First-principles data

Calculations on a V_Cd center in rhombohedral MgCdSe2 [R3m] with HSE (remark: further charges may be stable) yield an E(0/2+) - E_VBM of 0.65 eV, an E_CBM - E(0/2+) of 1.66 eV, an E(−/0) - E_VBM of 0.98 eV, an E_CBM - E(−/0) of 1.32 eV, an E(2−/−) - E_VBM of 1.01 eV and an E_CBM - E(2−/−) of 1.30 eV.
Calculations on Se vacancy in CuHgSeBr [Pmma] (in equilibrium with the phases into which the crystal would decompose) with r2SCAN+rVV10 with HSE06 band edges (remark: further charges may be stable) yield a defect formation energy ΔHD,q (q = 0, EF = EV) of 0.96 eV, a defect formation energy ΔHD,q (q = -1, EF = EV) of 2.75 eV and a defect formation energy ΔHD,q (q = -2, EF = EV) of 4.08 eV.